First-principles data

compound  system  functional  remark  net Rh growth per cycle (200 °C) [atoms/nm²]
three-reactant thermal ALD of rhodium on the Rh(111) facet, with a RhH(PF3)4 dose, then a HI dose, then a H2 dose  doses: 10 Pa for 2 s then 100 Pa for 10 s then 100 Pa for 10 s, with 5 s purges  a mean-field microkinetic model on rev-vdW-DF2 (worse than guessing on published processes)  this model missed its lab check; no growth of Rh, with solid Rh2P favoured; that may be false, as this functional puts deposition too far uphill; the precursor alone deposits more if its residues can form a compound; not yet steady; a gap in growth may be false, as a full layer can jam in the model  0.014